Calculated properties

LDA run on InS3Sc(010) (space group No. 8), 7.6 Å film finished: ionization potential (IP) = 6.6 eV
r²SCAN run on Ba2Si6Sr (space group No. 2), neutral strontium monovacancy, 36-atom cell finished: mean density of states in a window of roughly ±0.4 eV centred on E_F = 0.294 states/eV per atom
GGA-PBE run on Si2TiZr(010) (space group No. 31), 13.4 Å film finished: E_vac − E_F = 2.6 eV
GGA-PBEsol run on Ge3O8Si (space group No. 148), germanium-site antimony, 1 in 6 finished: substitutional energy = 1.9 eV